First-principles data

| crystal | symmetry | system | functional | remark | surface energy γ [J/m^2] |
|---|---|---|---|---|---|
| Zr4Co | Ibam | (010) surface, 6.3 Å film | r²SCAN | - | 1.58 |
| Fe4CoPt3(100) surface | I4/mmm | 3.8 Å slab | PET-OMat-S (machine-learned potential) | - | 2.18 |
| Hf5PtZn4(101) surface | P4/mmm | 12.9 Å slab | PBEsol | - | 2.03 |
| Y3RhGa3Si2(10-10) surface | P-62m | 17.7 Å slab | PET-OMat-S (machine-learned potential) | - | 1.10 |
| Be2Ru(10-10) surface | P6_3/mmc | 11.2 Å slab | HSE03 | doubtful: it includes the strain energy of another functional's geometry | 3.07 |
| W2Pt3Pd(110) surface | Pmm2 | 9.0 Å slab | LDA | doubtful: it includes the strain energy of another functional's geometry | 2.50 |
| TiNi4P2 | P42/mnm | (001) surface, 3.5 Å film | r²SCAN | - | 1.99 |
| Ti3AgS6 | R-3 | (11-20) surface, 11.7 Å film | r²SCAN | - | 0.50 |
| V9Cu(010) surface | Cmmm | 7.9 Å slab | r2SCAN+rVV10 | - | 2.78 |
| Ba2MgAsSb | Cmc21 | (100) surface, 7.1 Å film | HSE06 | - | 0.75 |
| Fe2Co2Al | R-3m | (10-11) surface, 9.9 Å film | r²SCAN | - | 2.79 |
| Cs2PdTe2(010) surface | Immm | 12.3 Å slab | r²SCAN | - | 0.36 |
| LaRu2SiAs(100) surface | I4mm | 12.6 Å slab | HSE06 | doubtful: it includes the strain energy of another functional's geometry | 1.93 |
| V2W(10-10) surface | P-3m1 | 3.7 Å slab | SevenNet-l3i5 (machine-learned potential) | - | 3.34 |
| Zr4CoAg(101) surface | P4/mcc | 6.2 Å slab | r²SCAN | - | 1.65 |
| Hf3Pd2In3 | P-62m | (10-10) surface, 12.9 Å film | SevenNet-0 (machine-learned potential) | - | 1.49 |
| ScRu4Sn3(100) surface | I4/mmm | 11.2 Å slab | PBEsol | - | 1.75 |
| Ti5Ru3(110) surface | P4/mmm | 8.6 Å slab | LDA | doubtful: it includes the strain energy of another functional's geometry | 2.65 |
| Ag3Cu2(110) surface | P4mm | 8.1 Å slab | PET-MAD-S 1.6 (machine-learned potential) | - | 1.19 |
| Y3PdAg2(11-20) surface | P-3m1 | 10.0 Å slab | rMS-RPBEl | doubtful: it includes the strain energy of another functional's geometry | 0.97 |
| Co2AuCu3Sn6(11-20) surface | P312 | 7.0 Å slab | LDA | doubtful: it includes the strain energy of another functional's geometry | 1.11 |
| tellurium(311) surface | Pm-3m | 9.5 Å slab | MS2 | doubtful: it includes the strain energy of another functional's geometry | 0.28 |
| Be2Hf(11-20) surface | P6/mmm | 15.1 Å slab | LDA | doubtful: it includes the strain energy of another functional's geometry | 2.81 |
| Zr2AgIn(110) surface | P4/mmm | 4.4 Å slab | PET-MAD-S 1.6 (machine-learned potential) | - | 1.44 |
| KLi2AsBr6(11-20) surface | R-3 | 6.7 Å slab | PBEsol | - | 0.13 |
| tricopper germanide(10-10) surface | P6_3/mmc | 13.6 Å slab | MACE-MPA-0 (machine-learned potential) | - | 0.86 |
| YAuCuSi2(100) surface | I-4m2 | 6.1 Å slab | PET-OMAD-S (machine-learned potential) | - | 1.45 |
| NiCuTe(001) surface | P4/nmm | 5.8 Å slab | r²SCAN | - | 0.42 |
| ordered Sc0.25In0.5Al0.25N(100) surface | I-4 | 9.6 Å slab | MS0 | doubtful: it includes the strain energy of another functional's geometry | 2.89 |
| AgInSn3(001) surface | C2/m | 17.4 Å slab | LDA | doubtful: it includes the strain energy of another functional's geometry | 0.62 |
| YRuCo2Ga4(10-10) surface | R-3m | 3.5 Å slab | HSE12s | doubtful: it includes the strain energy of another functional's geometry | 0.86 |
| Ti3TaMo8(001) surface | Immm | 14.3 Å slab | PBEsol | - | 3.94 |